Calculated properties

| Formula | Space group | Functional | Lowest optical phonon at the zone centre (negative if imaginary) [cm⁻¹] |
|---|---|---|---|
| H5PCl2 | Imm2, no. 44 | rev-vdW-DF2 | 26.27 |